First-principles data

Formula; System; Method; dNN(B–As) at q = +1 [Å]; dNN(B–Al) at q = 0 [Å]; dNN(B–Al) at q = -1 [Å]
aluminum arsenide (AlAs); B interstitial (B_{i}); DFT-HSE06; 1.84; 2.16; 2.05